compound & space group & system & method & quadrupole coupling eQVzz/h of ⁷⁵As [MHz] & net spin on the atom (in its Voronoi cell) [electrons] \\
\hline
zinc-blende GaAs & F-43m & Ta on Ga's site, charge 0, spin 1, about Td symmetry, nucleus: As with 4 Ga at 2.45 to 2.46 Å, 6.2 Å from the atom with the most spin, mean of 12 alike & r2SCAN on HSE06 geometries & -1.84 & 0.004 \\